Computed values

Q: What does r2SCAN with a full core hole give for an O atom (neighbours Zn at 1.97 Å (which has 4 O), Zn at 1.97 Å (4 O), Ga at 2.00 Å (5 O), Zn at 2.08 Å (4 O); 2.56 Å from the defect) at an O vacancy (charge +2; the missing O was bonded to 4 Zn; nearest metals Zn at 1.9 Å, Zn at 2.2 Å, Zn at 2.4 Å, Zn at 2.7 Å and Zn at 2.9 Å) in amorphous phase of In-Ga-Zn-O with 1:1:2 cation stoichiometry (remark: such values missed their lab check; a learned potential made the glass)?
A: The shift of the onset of the O K-edge absorption (relative to the same atom without the defect) is -0.17 eV and the shift of the centroid of the O K-edge absorption (relative to the same atom without the defect) is -0.07 eV.

Q: What does LAK with a full core hole on r2SCAN geometries give for an O atom (neighbours Zn at 1.95 Å (which has 4 O), Ga at 2.15 Å (5 O), In at 2.18 Å (6 O), In at 2.24 Å (6 O); 3.5 Å from the defect) at an O vacancy (charge 0; the missing O was bonded to 2 Ga and 1 Zn; nearest metals Ga at 1.3 Å, Zn at 1.9 Å, Ga at 2.7 Å, Zn at 2.8 Å and In at 3.4 Å) in amorphous phase of In-Ga-Zn-O with 2:1:2 cation stoichiometry (remark: such values missed their lab check; a learned potential made the glass; includes a lasting rearrangement of the glass)?
A: The shift of the onset of the O K-edge absorption (relative to the same atom without the defect) is 0.15 eV and the shift of the centroid of the O K-edge absorption (relative to the same atom without the defect) is -0.10 eV.